First-principles data

Formula	System	Method	Net spin on all the C atoms [electrons]	Net spin on all the Mo atoms [electrons]	Net spin on all the Si atoms [electrons]
beta-carborundum	Mo_Si center, 3C, q=0, S=1, ≈Td	DD-PBE0 on HSE06 geometries	0.21	1.53	0.26